DFT results

MACE-MPA-0 (machine-learned potential) gives AuCoS2 (#13) a B0 of 96 GPa.

DFT (PBEsol) gives Hf2NbC3 (#139) a B0 of 277 GPa.